{"compound": "C4H6DyFO6", "space_group": "C2/m", "method": "r2SCAN+rVV10", "average QTAIM atomic volume of Dy [Å3]": 12.7, "average QTAIM atomic volume of H [Å3]": 4.3, "average QTAIM atomic volume of C [Å3]": 6.3, "average QTAIM atomic volume of O [Å3]": 14.8, "average QTAIM atomic volume of F [Å3]": 13.5}
{"compound": "triclinic C16H14N4NiO6S4", "space_group": "P-1", "method": "r2SCAN+rVV10", "average QTAIM atomic volume of Ni [Å3]": 12.3, "average QTAIM atomic volume of C [Å3]": 9.5, "average QTAIM atomic volume of O [Å3]": 16.9, "average QTAIM atomic volume of N [Å3]": 13.3, "average QTAIM atomic volume of H [Å3]": 4.4, "average QTAIM atomic volume of S [Å3]": 27.0}